Calculated properties

PBEsol on r2SCAN+rVV10 geometries gives a nonpolar o-phase (Pbcn) ZrO$_2$ (101) film with 8 layers of metal ions and vacuum on both sides (hkl in the 5.0 × 5.6 × 5.2 Å cell setting, 3 H$_2$O/41 Å² adsorbed on each face) (remark: not checked against measurements; the Pbcn crystal isn't quite a minimum) an E$_{form}$ from bulk monoclinic P21/c and free molecular H$_2$O at 0 K of 88.5 meV per cation.
HSE06 on r2SCAN+rVV10 geometries predicts that a freestanding (100)-oriented HfO$_2$ thin film 2 cation layers thick, cut from the ferroelectric orthorhombic Pca2_1 phase (c as the polar axis, uptake of 2 H$_2$O per surface in a 25 Å² cell) (remark: not checked against measurements) has an E$_{form}$ from bulk monoclinic P21/c and free molecular H$_2$O at 0 K of 87.5 meV per cation and a bulk energy of the parent phase with respect to monoclinic P21/c bulk of 72.4 meV per cation.